First-principles data

Q: What does B3LYP give for InGaAlSb₃ (No. 44) (-1% biaxial strain in the (100) plane)?
A: The calculated E_g (direct) is 1.228 eV.

Q: What does MACE-MPA-0 (machine-learned potential) give for Li₄Au₂SiSn (No. 160)?
A: The formation energy is -0.49 eV atom⁻¹.

Q: What does WC give for Ga₃AlPSb₃ (No. 8)?
A: The V/N is 26.9 Å3/atom.

Q: What does MACE-MPA-0 (machine-learned potential) give for SbGaN2 (R3m) (remark: without LO-TO splitting)?
A: The maximum zone-center phonon frequency (no LO-TO splitting) is 475 cm^-1.

Task: estimate the DFT (PBEsol) result for KNa₄LiSb₂ (No. 166).
Answer: ρ_calc 2.685 g/cc, mean nearest-neighbor separation 3.017 Å, unit cell dimension a 5.350 Å, unit-cell parameter c 28.55 Å and average distance from the Li site to its 2 nearest neighbors 2.622 Å

Q: What does DFT (PBE) give for Pb₄Ti₂Sb₂O₁₃ (No. 44) (remark: doubtful)?
A: The hole effective mass (harmonic mean over directions) is 0.895 mₑ.

Q: What does DFT (PBE) give for PtPdFe₂ (No. 47)?
A: The magnetic moment per atom is 1.65 Bohr magnetons per atom.

Task: estimate the vdW-DF result for Ag5In3Sb4 (Pmm2) (+1.8% shear strain between [001] and [010]) (remark: doubtful).
Answer: average DOS within approximately ±0.4 eV of the Fermi level 0.370 states/eV per atom